unsupported 2-cation-layer (111) slab cleaved from ferroelectric o-HfO2 (Pca21), spontaneous polarization along c, positive termination takes up 1 OH⁻ and negative termination 1 H⁺, both per 45 Å² by r²SCAN+rVV10 (remark: not checked against measurements) -> avg. O bond length (O CN = 2, positive polar face) 1.99 Å, avg. Bader charge of O (CN = 2, +P surface) -1.27 e, avg. O bond length (O CN = 3, positive polar face) 2.15 Å, avg. Bader charge of O (CN = 3, +P surface) -1.32 e, avg. O bond length (O CN = 4, positive polar face) 2.17 Å, avg. Bader charge of O (CN = 4, +P surface) -1.34 e
cation-deficient wurtzite Al0.67Sc0.33N with 6.25% of cation sites vacant to compensate Hf on 18.8% of cation sites, relaxed lattice parameters and positions (zero stress), one Al20Sc16Hf9N48 SQS, no configurational averaging by r²SCAN+rVV10 -> crystallographic density 5.100 g cm⁻³, effective polar phonon wavenumber perpendicular to c 570 1/cm, effective polar-mode frequency along the c-axis 302 1/cm
reaction acac* → CH3C(CH)O* + CH3CO* on Ir(211), acac: acetylacetonate by RPBE//rev-vdW-DF2 -> reaction barrier measured from the adsorbed reactant 0.66 eV
electron-attachment-induced fragmentation of vapor-phase BeI2 into BeI⁻ and neutral I by CCSD(T)//ωB97X-D3(BJ) (remark: not checked against measurements) -> thermochemical threshold at 0 K 2.50 eV
Si-site C near the boundary between SiO2 and polar-face 4H-SiC, 3.2 Å from the SiO2/4H-SiC(0001) Si-face interface (interface 1), on the 4H-SiC side by r2SCAN (remark: one site in one model; one charge is only metastable; the same calculation in HSE06 missed its lab check) -> ε(+1/0) − E_VBM, 4H-SiC -0.50 eV, ε(0/-1) − E_VBM, 4H-SiC 2.78 eV
charge-compensated Yb-doped tetragonal ZrO2 (P42/nmc) with Yb on 6.25% of cation sites and vacancies on 1.56% of O sites, relaxed lattice parameters and positions (zero stress), one Zr30Yb2O63 SQS, no configurational averaging by PBEsol (remark: the same calculation in r2SCAN+rVV10 missed its lab check) -> energy relative to the polar orthorhombic Pca2_1 phase -0.1 meV per formula unit
a-InGaZnO4 (cooling rate 3 K/ps), Zn atom (with a share of the trapped electrons; neighbours O at 1.97, 2.04 and 2.16 Å; nearest metal Ga at 2.49 Å; 1.88 Å from the defect) at an O vacancy (charge 0; the missing O was bonded to 1 In, 1 Ga and 2 Zn; nearest metals Ga at 1.6 Å, Zn at 1.9 Å, Zn at 2.5 Å, In at 2.5 Å and Ga at 3.5 Å) by r2SCAN (remark: not checked against measurements; a learned potential made the glass; with the core hole its sign may differ) -> Zn 1s binding energy shift without final-state effects, relative to the Zn average in the defect-free film 0.27 eV, ΔEB(Zn 1s, initial state) with respect to the same site in the defect-free cell 0.29 eV
vacant N site near the interface of Si3N4 on both polar faces of GaN, 5.5 Å from the Ga-face GaN (0001) interface (interface 1) into the amorphous Si3N4, bonded to 3 Si by TASK (remark: one site in one model; includes a wider rearrangement of the stack; the defect moves or rebonds away from this site; not converged with the cell's size; the same calculation in HSE06 missed its lab check) -> defect transition level (+1/-1) above EV of GaN 2.20 eV